Computed values

Q: What does r2SCAN+rVV10 on rev-vdW-DF2 geometries give for an ordered monolayer of the alkyne C8H6 (R-C≡CH → RCC* + ½ H2, R = phenyl) on bare Ir(111) (4.49 molecules per nm², 2 per cell) (remark: not checked against measurements)?
A: The work function of the bare surface is 5.64 eV.

Task: estimate the LAK on r2SCAN geometries result for an H atom (of a hydroxyl; nearest O at 0.995 and 1.54 Å; its O has Ga at 1.91 Å (which has 4 O), In at 2.23 Å (6 O)) at interstitial H (charge -1; as a hydroxyl; nearest metals Ga at 2.3 Å, In at 2.7 Å, In at 2.8 Å, In at 2.9 Å and In at 3.1 Å) in amorphous oxide of In and Ga in the atomic ratio 3:1 (remark: such values missed their lab check, which had only other elements; a learned potential made the glass; metals trap two of the electrons, and in HSE06 such forms are almost never as stable as charge +1; includes a lasting rearrangement of the glass).
Answer: C_Q (e²qQ/h) of ²H 0.196 MHz and asymmetry ηQ of the quadrupole coupling tensor 0.03

Q: What does rev-vdW-DF2 give for the reaction Al(N(CH3)2)2(CH3)* → Al(N(CH3)2)(CH3)* + N(CH3)2* on Al-terminated Al3Ti(110) precovered with 8.6 C per nm² (1.4 nm² cell) (remark: this method missed its lab check on clean surfaces' barriers; the layer has a lower arrangement that the search missed; the surface itself rearranges; counts from the reactant's rearranged layer; may include a further rebuilding of the surface; any barrier to entering the layer is left out)?
A: The transition-state level on the energy profile, with the gas-phase reactant as zero is -3.87 eV.

Q: What does harmonic transition-state theory on rev-vdW-DF2 give for the reaction Si₂H₆* → SiH₃SiH₂* + H* on Si-terminated Mo₃Si(110) precovered with 3.7 N(CH₃)₂ per nm² (slab cell with a surface area of 1.35 nm²) (remark: this method missed its lab check on clean surfaces' barriers; the layer rearranges into a higher form than its reference, and a lower one may exist; an adsorbate has partly split; an adsorbed state may be short-lived; the saddle has no imaginary mode on a rigid slab; the search may have missed a lower arrangement of the layer)?
A: The base-10 logarithm of the forward reaction rate constant in s⁻¹ at 200 °C is 11.3, the base-10 logarithm of the forward reaction rate constant in s⁻¹ at 300 °C is 11.6 and the base-10 logarithm of the forward reaction rate constant in s⁻¹ at 400 °C is 11.8.

Q: What does LAK give for Ti-for-Al substitution in the amorphous Al₂O₃ layer of an Ru(0001)-electrode stack (2.3 Å from the outermost atomic plane of the electrode at interface 1, coordinated by 3 O and 2 Ru, 10.5×10¹³ cm⁻²) (remark: one site in one model)?
A: The ΔN_Bader of the electrode due to the defect (positive for electrons gained) is 0.11 and the atoms-in-molecules (AIM) net charge on the titanium atom is 1.93 e.

Q: What does HISS give for interstitial oxygen near the interface between amorphous Al₂O₃ and the underlying amorphous InGaZn₄O₇ (4.3 Å into the amorphous InGaZn4O7 from interface 1, bonded to 1 Ga + 1 In + 2 Zn at charge 0, bonded to 2 Al + 1 In + 1 Zn at charge -2) (remark: one site in one model; a metastable level in HSE06; includes a wider rearrangement of the stack; not converged with the cell's size; its depth differs with its charge; the same calculation in HSE06 missed its lab check)?
A: The -1/-2 CTL referenced to the VBM of amorphous InGaZn₄O₇ is 1.16 eV.

Q: What does HSE06 at r2SCAN's lattice give for an As_{N}-B_{Ga} pair in hexagonal GaN (charge +2, C1 symmetry, local vibrational mode: the 3rd highest of 8, mostly of atoms other than the defect's B) (remark: may lie within the host's longitudinal optical band)?
A: The harmonic frequency ω is 785 cm⁻¹.

Q: What does PBEsol on HSE06 geometries give for Mn on Ga's site in β-Ga2O3 (C2/m) (charge -1, spin 5/2, on the Ga site with 6 O at a mean 2.00 Å, about Cs symmetry, nucleus: Mn with 6 O at 2.06 to 2.25 Å, part of the defect and with the most spin) (remark: not checked against measurements)?
A: The manganese-55 quadrupolar coupling constant is 20.5 MHz.

Q: What does r2SCAN give for the Ti_Mo + B_i defect complex in Mo (No. 229) (supercell, N_sites = 108)?
A: The Ti–B distance in the lowest-energy configuration found is 4.81 Å.

Task: estimate the DD-r2SCAN result for a Se_{O} center in m-ZrO₂ (O site, CN = 3 (Zr), d_avg = 2.09 Å, M = 1 μB (q = +1), 0 μB (q = 0)) (remark: it has rearranged away from the named sites; one charge is never the lowest (negative U); the host also self-traps holes; such values missed their lab check).
Answer: full width at half maximum of the emission band at 0 K for hole capture at charge 0 0.46 eV

Task: estimate the r2SCAN+rVV10 result for the band of the O-H stretch of hydrogen-bonded OH bonded to Hf and Si (one mode per cell) at the reacting site before the step O-HfCl3* + tBuOH → O-HfCl2(OtBu)* + HCl (earlier: HfCl4 binds at O-H and loses Cl as HCl) on hydroxylated (101) face of α-cristobalite SiO₂ with 4.9 OH nm⁻² present as single silanols (1.6 nm² per periodic cell).
Answer: average length of the stretching bonds 0.978 Å, Cartesian interatomic force constant along the bond 42.9 eV/Å² and d(H···O) 2.15 Å

Q: What does PBEsol on r2SCAN geometries give for an Ir_{Ni} center in Ni₂Si (No. 62) (lowest-energy inequivalent site, rich limits bounded by the elemental phases or spontaneous vacancy formation, competing compounds not considered) (remark: not checked against measurements)?
A: The dissolution energy of Ir from bulk Ir (Ni-rich) is 0.16 eV and the dissolution energy of Ir from bulk Ir (Si-rich) is -0.77 eV.